## zinc-blende GaAs (F-43m), F on As's site, net spin 1 μB at charge +1 and 0 μB at charge 0
HISS results
remark: one charge is never the lowest (negative U); it has rearranged away from the named sites; such values missed their lab check
vertical emission energy if radiative (electron capture at charge +1): 0.28 eV
vertical photoionization energy (hole release from charge +1): 1.44 eV

## decomposition of SiH3N(CH3)2* to N(CH3)2* + SiH3* on t-MoSi2(112) with Si termination and a precoverage of 8.1 CO/nm², simulation cell of 1.24 nm² in the surface plane
r2SCAN+rVV10//rev-vdW-DF2 results
remark: the same calculation in rev-vdW-DF2 missed its lab check on clean surfaces' barriers; the layer has a lower arrangement that the search missed; the surface itself rearranges; counts from the reactant's rearranged layer; the top may be too high, as its layer is in a higher form than the reactant's; may include a further rebuilding of the surface; it binds differently on the clean surface
energy of the transition state less that on the clean surface, both relative to the gas: 2.78 eV

## Pca2_1 Hf0.5Zr0.5O2(111) ferroelectric capacitor with Pt(111) electrodes under short-circuit boundary conditions, cation-ordered monodomain film of 8 cation layers, fcc Pt electrodes strained to the film lattice, sharp interfaces, P relative to cubic fluorite, layer index increasing along P
r2SCAN+rVV10 results
remark: not checked against measurements; an electrode reconstructed
density of states at the Fermi level in cation plane 1: 0.028 per eV per cation
density of states at the Fermi level in cation plane 2: 0.0018 per eV per cation
density of states at the Fermi level in cation plane 3: 9.2e-05 per eV per cation
density of states at the Fermi level in cation plane 4: 5.4e-06 per eV per cation
density of states at the Fermi level in cation plane 5: 6e-06 per eV per cation
density of states at the Fermi level in cation plane 6: 0.00012 per eV per cation

## hexagonal La2O3, Si–Hf defect pair (Si_La–Hf_La), q = +2
r2SCAN results
remark: such values missed their lab check
initial-state O 1s binding-energy shift from the perfect crystal (one atom 0.9 Å from the defect's centre): 0.97 eV
initial-state O 1s binding-energy shift from the perfect crystal (one atom 2.1 Å from the defect's centre): 0.45 eV
initial-state O 1s binding-energy shift from the perfect crystal (mean over 2 atoms 2.5 Å from the defect's centre): 0.40 eV
initial-state O 1s binding-energy shift from the perfect crystal (mean over 2 atoms 2.9 Å from the defect's centre, the lower in value of 2 sorts there): 0.48 eV
initial-state O 1s binding-energy shift from the perfect crystal (mean over 2 atoms 2.9 Å from the defect's centre, the higher in value of 2 sorts there): 0.72 eV
initial-state O 1s binding-energy shift from the perfect crystal (one atom 3.8 Å from the defect's centre): 0.65 eV

## diamond (C), Y at a substitutional site, total magnetic moment 1 μB for q = +2 and 0 μB for q = +1
DD-r2SCAN + one-dimensional multiphonon theory with HSE06 coupling results
remark: may be a broken-symmetry spin state; the spin is unsure; the carrier changes its orbital on the way; from an extrapolated curve; depends on where the coupling is taken; such values missed their lab check badly, and real capture can be far faster
direct multiphonon capture cross-section at 300 K (hole capture at charge +1): 7.7e-18 cm²

## bixbyite In2O3 (Ia-3), C on O's site, charge +3, spin 1/2, about C1 symmetry, nucleus: O with 4 In at 2.16 to 2.24 Å, 3.35 Å from the atom with the most spin
DD-PBE0 on HSE06 geometries results
remark: this charge is never the stable one
isotropic ¹⁷O hyperfine coupling a: -52.8 MHz
axial ¹⁷O hyperfine coupling b (A∥ = a + 2b): -8.11 MHz
quadrupole coupling eQVzz/h of ¹⁷O: 1.58 MHz
net spin on the atom (in its Voronoi cell): 0.061 electrons

## 2H-WS2 (P63/mmc) with Cl on 2.08% of the S sites (7.7×10²⁰ cm⁻³), bulk layered crystal, periodic array of neutral dopants, at the undoped r2SCAN+rVV10 lattice, site symmetry 3m, no spin-orbit coupling
r2SCAN on r2SCAN+rVV10 geometries results
remark: not checked against measurements; another form is close in energy, and other methods may prefer it; the sampled k-points may miss some valleys
Fermi level above the conduction band edge (undoped host with as many electrons in jellium): 0.162 eV

## monoclinic HfO2, Nb–Mg defect pair (Nb_Hf–Mg_Hf), charge 0, spin 1/2, about C1 symmetry, nucleus: O with 3 Hf at 2.03 to 2.16 Å, 2.88 Å from the atom with the most spin
r2SCAN on HSE06 geometries results
remark: this charge is never the stable one
quadrupole coupling eQVzz/h of ¹⁷O: -0.96 MHz
net spin on the atom (in its Voronoi cell): 0.037 electrons

## amorphous In-Zn mixed oxide with a molar In-to-Zn ratio of 2:1, In atom (bonded to 5 O; 3.56 Å from the defect) at an O vacancy holding one H (charge -1; as H on metal; the missing O was bonded to 2 In and 2 Zn; nearest metals Zn at 1.8 Å, In at 1.8 Å, Zn at 2.3 Å, In at 2.3 Å and Zn at 3.3 Å)
HSE06 on r2SCAN geometries results
remark: such values missed their lab check, which had only other elements; a learned potential made the glass; the structure isn't a minimum in HSE06; it may ionize in a larger cell; metals trap two of the electrons, and in HSE06 such forms are almost never as stable as charge +1
quadrupole coupling C_Q of ¹¹⁵In: 222 MHz

## amorphous Nb2O5, one H2O molecule, at one cell's lowest site, centred 2.34 Å from the nearest atom of the undisturbed glass, closest contact H to O 1.72 Å
r2SCAN+rVV10 results
remark: not checked against measurements; a learned potential made the glass; for the intact gas, which may also react with the glass
solution energy (from the free gas, negative if bound): -1.32 eV
zero-point correction to the solution energy: 0.11 eV

## reactant complex of the gas-phase oxidative addition Ir(MeCp) + H2S → IrH(MeCp)(SH), 2S+1 = 3
ωB97X-D3(BJ) results
entropy at 298 K and 1 bar relative to the separated reactants: -148.0 J/(mol K)
total Hirshfeld charge on the first reactant's atoms: -0.17 e
net spin population on the first reactant's atoms: 1.88

## Pca2_1 ZrO2 (001) slab in vacuum (6 cation layers), polar axis c, each 1 by 2 cell of 53 Å² takes up 2 OH⁻ on the positive face and as many H⁺ on the negative, and has 1 O vacancy plus mid-film doping with 2 Y for Zr
r2SCAN on r2SCAN+rVV10 geometries results
remark: not checked against measurements; the doped film is only metastable; includes a rearrangement of a face; sensitive to the arrangement of H; its sign can depend on which middle layer the dopants took
change on doping in the vacuum-level step (polarization's positive face minus polarization's negative face): -1.39 eV

## amorphous Ga-Zn mixed oxide with a molar Ga-to-Zn ratio of 2:1, O atom (bonded to 2 Ga and 1 Zn at 1.84 to 1.95 Å), pristine, quenched model 8
HSE06 on r2SCAN geometries results
remark: such values missed their lab check; a learned potential made the glass
quadrupole coupling C_Q of ¹⁷O: 5.42 MHz

## O vacancy near the interface of orthorhombic HfO2(100) on amorphous Al2O3, depth 5.8 Å in o-HfO2 (from interface 2), 3-fold Hf-coordinated site
HSE06 results
remark: one site in one model; this method missed its lab check
vertical level above valence band of orthorhombic HfO2 (charge +1 to 0): 5.15 eV
relaxation energy after the vertical transition (charge +1 to 0): 1.01 eV
vertical level above valence band of orthorhombic HfO2 (charge 0 to +1): 3.06 eV
relaxation energy after the vertical transition (charge 0 to +1): 1.08 eV
mass-weighted displacement ΔQ between the charge states (+1/0): 3.7 amu^½ Å

## amorphous In-Ga-Zn oxide (In:Ga:Zn = 1:4:1), Zn atom (neighbours O at 2.02, 2.03, 2.06, 2.07 and 2.14 Å; nearest metal Ga at 2.72 Å), defect-free, quenched sample 5
HSE06 ΔSCF on r2SCAN geometries results
remark: not checked against measurements; a learned potential made the glass
core-level Zn 2p binding-energy shift (relative to its element's mean in the defect-free film): -0.43 eV

## cleavage of the Al–O bond by aqueous F⁻ in the AlF2(H2O)-OAl(OH)2(H2O) cluster model of Al2O3, 3 extra explicit H2O, [etchant] = 1 M, incoming ligand coordinates to the metal first
r2SCAN-D4/SMD//B3LYP-D4 results
remark: this method missed its lab check; the metal has fewer neighbors than in many solids, so may react far more easily than its film; the metal may hold too few waters; ωB97M-V's barriers on metals are below measured ones; forms with a further bridge, which can be much lower, were left out
Gibbs energy barrier at 25 °C (largest rise from the reactants or any minimum reached first): 37.6 kJ/mol
log10 of the Eyring rate per bond in s⁻¹ (25 °C, 1 mol/L of etchant): 6.2